DFT results

| Compound | Space group | Functional | Remark | Formation energy per atom [eV per atom] | expt. |
|---|---|---|---|---|---|
| Ca2AuCu | P4/mmm | rev-vdW-DF2 | - | -0.45 | - |
| HfMnAu4 | C2/m, no. 12 | DFT-LDA | doubtful: it includes the strain energy of another functional's geometry | -0.25 | - |
| K2SiH6 | P-3m1 | DFT (PBEsol) | - | -0.20 | - |
| TiTeSe | Cm, no. 8 | r²SCAN+rVV10 | - | -1.07 | - |
| Y3NO3 | R-3m | r2SCAN meta-GGA | - | -3.21 | - |
| PdIn2 | Fm-3m, no. 225 | DFT-LDA | - | -0.45 | - |
| NiAuIn2 | P-3m1, no. 164 | OFR2 | - | -0.23 | - |
| Na2SrSnCl6 | R3, no. 146 | r²SCAN+rVV10 | - | -2.06 | - |
| Al3B2P3N2 | R3m, no. 160 | optB86b-vdW | doubtful: it includes the strain energy of another functional's geometry | -0.28 | - |
| ordered Ba0.5Sr1.5MgSbAs | Cm, no. 8 | MS1 | - | -1.05 | - |
| ordered Cs0.5K0.5MgSb0.25P0.75 | I4mm, no. 107 | PET-OMat-S (machine-learned potential) | - | -0.60 | - |
| ordered In0.25Al0.75As0.25Sb0.75 | R3m, no. 160 | PET-OMAD-S (machine-learned potential) | - | -0.14 | - |
| RbLiWO4 | I-4, no. 82 | DFT (PBEsol) | - | -2.26 | - |
| CuTi2As3 | P-4m2, no. 115 | DFT (PBEsol) | - | -0.61 | - |
| YZrInAl | P4mm, no. 99 | HSE06 hybrid DFT | - | -0.38 | - |
| caesium nitrate | Pmmn, no. 59 | DFT-LDA | doubtful: it includes the strain energy of another functional's geometry | -1.37 | CsNO3 (P31): formation enthalpy = -118.11 kcal/mol, or -1.0244 eV/atom (298 K) |
| Ba2AuSi | R3m, no. 160 | r2SCAN meta-GGA | - | -0.59 | - |
| Ti4CN3 | Cmmm, no. 65 | r2SCAN meta-GGA | - | -1.77 | - |
| ordered Zr0.5Ti0.5SnSSe3 | Cm, no. 8 | optB88-vdW | - | -0.87 | - |
| KFeO3 | R3, no. 146 | DFT (PBEsol) | - | -1.38 | - |
| Al3RhGa2 | Immm, no. 71 | DFT (PBEsol) | - | -0.30 | - |
| Ti2Sn2PtS10 | P-3m1, no. 164 | rVV10 | - | -0.84 | - |
| Sc4RuIr3 | I4/mmm | r²SCAN+rVV10 | doubtful: it includes the strain energy of another functional's geometry | -1.04 | - |
| VHfCN | I41md, no. 109 | optB88-vdW | doubtful: it includes the strain energy of another functional's geometry | -1.18 | - |